zinc-blende boron nitride, vanadium dopant on a B site, charge 0, spin 1, about Td symmetry, nucleus: B with 4 N at 1.52 to 1.58 Å, 2.61 Å from the atom with the most spin, mean of 12 alike | PBEsol on HSE06 geometries | isotropic component of the boron-11 hyperfine interaction 7.90 MHz | b(¹¹B) (A∥ = a + 2b) 1.36 MHz | C_Q(¹¹B) 0.32 MHz | net unpaired spin inside the atomic Voronoi polyhedron 0.012 electrons